Compound	Space group	Case	Theory	Result	experiment
BiSCl	Pnma	-	r²SCAN	conduction-band density of states effective mass 0.36 mₑ; smallest principal electron effective mass from r2SCAN 0.21 mₑ; maximum directional electron effective mass 0.65 mₑ; energy of the next band above the CBM at the same k-point, relative to the CBM 1.14 eV; DOS effective mass md* for holes 2.12 mₑ; minimum eigenvalue of the hole effective-mass tensor 1.37 mₑ	-
LiGa3	Pm-3m	-	linear response in PBEsol	λe-ph 0.68	-
Li5CuSn2	I-42d	-	r2SCAN, from the optical spectrum	free-carrier plasma frequency ωp 5.27 eV	-
WPdAu	Pnma	-	r²SCAN	calculated density 17.27 g cm⁻³; energy relative to competing phases 270 meV per atom; cohesion energy 4.97 eV atom⁻¹; DOS at the Fermi level 0.32 per eV per atom	-
LiPb2InSe4	C2/m	-	r2SCAN+rVV10	net magnetic moment μ 0.00 μ_B/atom	-
KRh2In4	P4/mmm	-	PBE	net magnetic moment μ 0.00 μ_B/atom	-
Pr2ScIrO6	P2_1/c	-	r²SCAN	ε∞ 5.43; wavenumber of the softest optical phonon 79 cm-1; top of the phonon spectrum at Γ with the LO–TO correction applied 687 cm-1; largest principal refractive index 2.36; max. principal BEC of Sc 4.79 e	-
CaNi2Zn2	I4/mmm	wavelength: 633, thickness: 10	PBEsol	b* (yellowness/blueness) 2; C*ab 3; solar absorptance of a flat surface 35 %; visible light transmittance of a film 10 nm thick 25 %; bandwidth of hyperbolic dispersion 0.00 eV; polarization contrast in reflectance at 633 nm 1 points	-
Pt4Cd3Ge5	P-43m	wavelength: 633, thickness: 10	PBEsol	minimum ħω_p over polarizations 5.44 eV; Ep,mid/Ep,max of the three principal plasma energies 1; bandwidth of hyperbolic dispersion 0.00 eV; polarization contrast in reflectance at 633 nm 0 points	-
SrMg2Cd2	I4/mmm	-	r2SCAN+rVV10	solar absorptance of a flat surface 26 %; Q_LSP (−ε′/ε″) at 300 nm 1.27	-
SnP3	R-3m	-	r²SCAN	net magnetic moment μ 0.00 μ_B/atom	-
Li4Au2InSn	P-4m2	-	r²SCAN	E_f -0.54 eV atom⁻¹	-
KLaMo2O6	Fm-3m	-	r²SCAN	E_f -2.50 eV atom⁻¹	-
SrPd2Be2	I4/mmm	wavelength: 633, thickness: 10	PBEsol	minimum ħω_p over polarizations 3.21 eV; power reflection coefficient at 633 nm 71 %; Q_LSP (−ε′/ε″) at 633 nm 0.96; L* value 84; red–green coordinate a* 0.00; b* (yellowness/blueness) 16	-
Sr3Cd3Sb4	I-43d	-	r2SCAN+rVV10	low-frequency dielectric constant 29.4	-
baddeleyite-type TiO2	P21/c	-	r2SCAN+rVV10	E_f -3.35 eV atom⁻¹	TiO2 (rutile, P42/mnm): formation enthalpy = -945 kJ/mol (298 K)